DFT results

HSE06 predicts that N substituting for O complexed with Sn substituting for Hf (N_O–Sn_Hf) in monoclinic hafnium oxide (charge 0, spin 1/2, on the O site with 3 Hf at a mean 2.08 Å, about C1 symmetry, nucleus: Hf with 6 O at 2.04 to 2.25 Å and 1 N at 2.19 Å, 2.19 Å from the atom with the most spin) (remark: this charge is never the stable one) has an atomic spin population (Voronoi partitioning) of -0.008 electrons, a l = 0 projected spin population in the atom's PAW sphere of -0.001 electrons, a l = 1 component of the spin population in the atom's PAW sphere of -0.001 electrons and a d-orbital spin population in the atom's PAW sphere of -0.010 electrons.